{"formula": "V_O + 2F defect close to the orthorhombic Hf₀.₅Zr₀.₅O₂(100)/amorphous SiO₂ interface", "case": "5.7 Å into the amorphous SiO2 from interface 1", "xc": "HISS", "remark": "one site in one model; not checked against measurements", "binding energy of 2 F relative to free atoms (positive = bound), in charge state 0 before and after [eV]": 11.62, "binding energy (positive if bound) relative to 2 free F atoms (Fermi level at the CBM of orthorhombic Hf0.5Zr0.5O2) [eV]": 11.62}